Formula; System; Functional; Remark; Result
Al(110) surface carrying 1.1 adsorbed fluorine atoms per nm², with no termination before adsorption; reaction F(g) → F(surface), 0.90 nm² supercell; r2SCAN+rVV10; this method missed its lab check; ΔE_r averaged over coverage from 0 to this value -5.42 eV
AlN(10-10), with one OH on each top Al and one H on each top N, after replacing 6.5 OH per nm² by Cl; reaction OH(surface) + HCl(g) → Cl(surface) + H2O(g), 0.93 nm² supercell; r2SCAN+rVV10; "not checked against measurements; the starting surface has a lower form"; "ΔE_r averaged over coverage from 0 to this value -0.03 eV; coverage-averaged reaction energy, 4.3 nm⁻² → this coverage 0.12 eV"
initially bare monoclinic HfO2(-111), after replacing 6.9 O per nm² by S; reaction O(surface) + H2S(g) → S(surface) + H2O(g), 1.31 nm² cell; HSE06//r2SCAN+rVV10; "not checked against measurements; a rebuilt layer, which a real surface needn't reach"; "ΔE_r averaged over coverage from 0 to this value 0.22 eV; coverage-averaged reaction energy, 5.3 nm⁻² → this coverage 0.64 eV"
Si(110), each top Si atom capped by one H, after adsorption of 4.8 H nm⁻²; reaction 1/2 H2(g) → H(surface), 1.25 nm² supercell; RPBE//r2SCAN+rVV10; "r2SCAN+rVV10 missed its lab check on metals; a rebuilt layer, which a real surface needn't reach"; "ΔE_r averaged over coverage from 0 to this value 0.13 eV; coverage-averaged reaction energy, 3.2 nm⁻² → this coverage 0.05 eV"
F-bearing a-SiO2 + 0.7 HF(ads)/nm² in a rearranged geometry; reaction HF(g) → HF(surface, split or whole), 1.45 nm² supercell; r2SCAN+rVV10; "not checked against measurements; a rebuilt layer, which a real surface needn't reach; one patch of a glass that a learned potential made"; ΔE_r averaged over coverage from 0 to this value -1.06 eV
Cu(111) surface carrying 9.1 adsorbed nitrogen atoms per nm², with no termination before adsorption; reaction N(g) → N(surface), 0.66 nm² supercell; RPBE//r2SCAN+rVV10; "r2SCAN+rVV10 missed its lab check; a rebuilt layer, which a real surface needn't reach"; ΔE_r averaged over coverage from 0 to this value -3.72 eV
Pt(110) surface carrying 13.8 adsorbed chlorine atoms per nm², with no termination before adsorption; reaction Cl(g) → Cl(surface), 0.87 nm² supercell; RPBE//r2SCAN+rVV10; "r2SCAN+rVV10 missed its lab check; a rebuilt layer, which a real surface needn't reach; its electronic state is in doubt; r2SCAN+rVV10's magnetism here may be an artefact"; ΔE_r averaged over coverage from 0 to this value -2.11 eV
O-substituted β-Si3N4(10-10) (initially bare, 2 N → 3 O per site, 2.3 sites/nm²); reaction 2 N(surface) + 3 H2O(g) → 3 O(surface) + 2 NH3(g), 1.32 nm² supercell; HSE06//r2SCAN+rVV10; "not checked against measurements; a rebuilt layer, which a real surface needn't reach"; "ΔE_r averaged over coverage from 0 to this value -6.94 eV; coverage-averaged reaction energy, 1.5 nm⁻² → this coverage -6.53 eV"
initially bare Mo(100), after adsorbing 10.1 N per nm²; reaction N(g) → N(surface), 0.79 nm² cell; r2SCAN+rVV10; "this method missed its lab check; a rebuilt layer, which a real surface needn't reach; r2SCAN+rVV10's magnetism here may be an artefact"; ΔE_r averaged over coverage from 0 to this value -6.93 eV
Si0.5Ge0.5(100)-(2×1), with one H on each dimer atom, after adsorbing 4.9 HCl per nm²; reaction HCl(g) → HCl(surface, split or whole), 1.23 nm² cell; r2SCAN+rVV10; "this method missed its lab check on metals; a rebuilt layer, which a real surface needn't reach; one random arrangement of the alloy"; "ΔE_r averaged over coverage from 0 to this value -0.83 eV; coverage-averaged reaction energy, 3.3 nm⁻² → this coverage -0.75 eV"
rearranged OH-bearing amorphous Al2O3 slab with 0.9 Cl atoms per nm² in place of OH; reaction OH(surface) + HCl(g) → Cl(surface) + H2O(g), 1.11 nm² supercell; r2SCAN+rVV10; "not checked against measurements; one patch of a glass that a learned potential made"; ΔE_r averaged over coverage from 0 to this value -0.39 eV
initially bare amorphous InGaZnO4, after replacing 6.0 O per nm² by S; reaction O(surface) + H2S(g) → S(surface) + H2O(g), 1.16 nm² cell; rev-vdW-DF2//r2SCAN+rVV10; "not checked against measurements; a rebuilt layer, which a real surface needn't reach; one patch of a glass that a learned potential made"; "ΔE_r averaged over coverage from 0 to this value -1.03 eV; coverage-averaged reaction energy, 3.4 nm⁻² → this coverage -0.85 eV"
(010) face of orthorhombic NiSi (Pnma, b shortest), initially bare, with fluorine adsorbed at an areal density of 14.2 atoms nm⁻²; reaction F(g) → F(surface), 1.13 nm² supercell; r2SCAN+rVV10; "not checked against measurements; a rebuilt layer, which a real surface needn't reach; the starting surface has a lower form"; ΔE_r averaged over coverage from 0 to this value -5.11 eV
hydroxylated anatase TiO2(001) [4.7 terminal OH nm⁻², 3.1 OH nm⁻² → Br]; reaction OH(surface) + HBr(g) → Br(surface) + H2O(g), 1.28 nm² supercell; HSE06//r2SCAN+rVV10; not checked against measurements; "ΔE_r averaged over coverage from 0 to this value 0.01 eV; coverage-averaged reaction energy, 1.6 nm⁻² → this coverage 0.04 eV"
Br-covered NiAl(110) at a coverage of 4.3 Br atoms/nm², starting from the clean surface; reaction HBr(g) → Br(surface) + 1/2 H2(g), 0.92 nm² supercell; rev-vdW-DF2//r2SCAN+rVV10; r2SCAN+rVV10 missed its lab check; ΔE_r averaged over coverage from 0 to this value -1.26 eV
initially clean Ge(100)-p(2×2) with buckled dimers after adsorption of 12.5 H atoms per nm²; reaction H(g) → H(surface), 1.28 nm² supercell; RPBE//r2SCAN+rVV10; "r2SCAN+rVV10 missed its lab check on metals; a rebuilt layer, which a real surface needn't reach"; ΔE_r averaged over coverage from 0 to this value -2.38 eV